ωB97M-V//PBE0-D3(BJ) run on gas-phase reaction Cr(acac)3 + HF → CrF(acac)2 + Hacac, acac: acetylacetonato (remark: not checked against measurements) finished: reaction enthalpy at 298 K = 82.6 kJ/mol, Gibbs energy of reaction at 298 K and 1 bar = 61 kJ/mol, Gibbs energy of reaction at 500 K and 1 bar = 46 kJ/mol, Gibbs energy of reaction at 700 K and 1 bar = 31 kJ/mol
ωB97M(2)//PBE0-D3(BJ) run on the gas-phase reaction Ir(cod)Cp → IrCp + cod, cod: 1,5-cyclooctadiene (remark: not checked against measurements) finished: reaction enthalpy at 298 K = 535.3 kJ/mol
ωB97M-V//PBE0-D3(BJ) run on gas-phase reaction InH2(NiPr2) → InH + HNiPr2 (remark: not checked against measurements) finished: reaction enthalpy at 298 K = 18.2 kJ/mol, Gibbs energy of reaction at 298 K and 1 bar = -26 kJ/mol, Gibbs energy of reaction at 500 K and 1 bar = -57 kJ/mol, Gibbs energy of reaction at 700 K and 1 bar = -86 kJ/mol
ωB97M(2)//PBE0-D3(BJ) run on gas-phase reaction Te(iPr)2 → TeH(iPr) + propene (remark: not checked against measurements) finished: reaction enthalpy at 298 K = 93.6 kJ/mol
optB88-vdW//PBE0-D3(BJ) run on the gas-phase reaction AlH2(dmap) → AlH2(CH3N(CH2)CH3) + CH3CHO, dmap: 1-dimethylamino-2-propoxide (remark: not checked against measurements) finished: reaction enthalpy at 298 K = 236.3 kJ/mol
r²SCAN-D4//ωB97X-D3(BJ) run on homogeneous gas reaction GaF3 + SiCl2 → Ga(SiCl2F)F2 (bond insertion) finished: reaction enthalpy at 298 K = -246.9 kJ/mol
RPBE//PBE0-D3(BJ) run on the gas-phase reaction Al(N(CH3)2)2(MeCp) → Al(MeCp) + CH3N(CH3)N(CH3)CH3 (remark: not checked against measurements) finished: reaction enthalpy at 298 K = 208.2 kJ/mol
CCSD(T)//ωB97X-D3(BJ) run on vapor-phase conversion of MoO2Br2 and SiH2Cl2 into MoO2BrCl and SiH2BrCl by exchange of ligands (remark: not checked against measurements) finished: reaction enthalpy at 298 K = 12.2 kJ/mol
ωB97M(2)//PBE0-D3(BJ) run on the gas-phase reaction SnF4 + H2S → SnF3(SH) + HF (remark: not checked against measurements) finished: reaction enthalpy at 298 K = -25.9 kJ/mol
r²SCAN-D4//PBE0-D3(BJ) run on the gas-phase reaction Al(N(CH3)2)2F → Al(N(CH3)2)2 + F (remark: not checked against measurements) finished: reaction enthalpy at 298 K = 648.2 kJ/mol
r²SCAN-D4//ωB97X-D3(BJ) run on gas-phase proton-transfer reaction SiH3N(CH3)2 + HCl → SiH2ClN(CH3)2 + H2 finished: reaction enthalpy at 298 K = -107.3 kJ/mol
ωB97M-V//PBE0-D3(BJ) run on gas-phase reaction SbH2(nPr) → SbH3 + propene (remark: not checked against measurements) finished: reaction enthalpy at 298 K = 89.8 kJ/mol, Gibbs energy of reaction at 298 K and 1 bar = 44 kJ/mol, Gibbs energy of reaction at 500 K and 1 bar = 13 kJ/mol, Gibbs energy of reaction at 700 K and 1 bar = -18 kJ/mol
r²SCAN-D4//PBE0-D3(BJ) run on the gas-phase reaction ScBr3 + NH3 → ScBr2(NH2) + HBr (remark: not checked against measurements) finished: reaction enthalpy at 298 K = 92.4 kJ/mol
CCSD(T)//PBE0-D3(BJ) run on gas-phase reaction InBr3 + NH3 → InBr2(NH2) + HBr (remark: not checked against measurements) finished: reaction enthalpy at 298 K = 105.8 kJ/mol
PW6B95-D3(BJ)//ωB97X-D3(BJ) run on gas-phase oxidative addition Ir(acac)(cod) + HCl → IrH(acac)(cod)Cl, acac: acetylacetonate, cod: 1,5-cyclooctadiene (remark: the same calculation in ωB97M-V missed its lab check on transition metals' reaction enthalpies) finished: reaction enthalpy at 298 K = -50.3 kJ/mol
optB88-vdW//PBE0-D3(BJ) run on gas-phase reaction Ni(acac)2 → Ni(CH3C(O)CHCO)(acac) + CH3, acac: acetylacetonate (remark: not checked against measurements; a ground state's spin is unsure) finished: reaction enthalpy at 298 K = 294.4 kJ/mol